orthorhombic Ag2SO4 in Fddd; DFT (r2SCAN); EFG tensor eigenvalue Vzz for Ag: -7.09 ×10²¹ V/m²; asymmetry parameter of the electric field gradient at Ag: 0.08; EFG tensor eigenvalue Vzz for S: -0.093 ×10²¹ V/m²; asymmetry parameter of the electric field gradient at S: 0.91; magnitude of e²qQ/h at the S site: 0.156 MHz; highest NQR transition frequency for S: 0.088 MHz
PdF4 (palladium tetrafluoride) in No. 43; DFT (r2SCAN); E_above_hull: 0.0 meV/atom; cohesive energy (E_coh): 2.89 eV atom⁻¹; ρ: 4.84 g/cm³